Simulation summary

Formula, Case, Theory, Remark, Result
a-Si₃N₄ with 4.3 NH₂/nm² and 4.3 NH/nm², "I atom (bonded to Si) of intact adsorbed SiH2I2, adsorbed at a surface density of 0.86 × 10¹⁴ per cm²", r2SCAN+rVV10, "one small patch, and a learned potential made the glass; the surface is metastable, as it has a lower form; partly dissociated, with a bond stretched by over 18%", I-Si bond distance 2.45 angstrom; height h above the top non-H atom of the adsorbate-free slab 2.2 angstrom
4H-silicon carbide, "S–C complex (S_C–C_Si), 4H polytype, charge state 0, point group Cs", HSE06 at r2SCAN's lattice, -, average distance between the defect C atom and 3 neighboring C atoms 1.613 angstrom